[r²SCAN] film of hafnium digermanide on silicon(110): interface energy E_int = 0.609 J m-2